DFT results

1. boron nitride [Fmm2], +1.5% equibiaxial strain in (010): rev-vdW-DF2 longest N–X distance (X = first-shell neighbor) 1.472 angstrom, out-of-plane strain normal to (010) 0.094 %
2. TaV3C4 [P-6m2], on the lattice of TaNb3C4: DFT (PBE) DOS within ~0.2 eV of E_F 0.754 states/eV per atom
3. OsIrS4 [P2/m], at 0.5 GPa: DFT-LDA cell volume per atom 16.2 Å3/atom
4. ZrTi3O8 [P1]: DFT (PBEsol) computed band gap 2.30 eV
5. L12 Cu3Pt, P = 5 GPa: revPBE (remark: doubtful) DOS within ~0.2 eV of E_F 0.419 states/eV per atom, mean Fermi velocity ⟨v_F⟩ 5.611 10⁵ m/s
6. Sn2AlPtLa2 [Imm2], +2.4% equibiaxial strain in (001): DFT (PBE) lattice constant a 4.553 angstrom, b-axis lattice constant 4.554 angstrom, lattice constant c 16.04 angstrom, calculated density 7.364 g/cm^3, avg. NN distance r_NN 2.904 angstrom, shortest Sn–X distance (X in the first shell) 2.626 angstrom
7. Na2H6SnSe6, ultrathin sheet: PBEsol+D3(BJ) conduction band minimum below the vacuum level 3.44 eV
8. Ca2H2ClBr [P4mm]: PBE+D3(BJ) static dielectric constant 9.4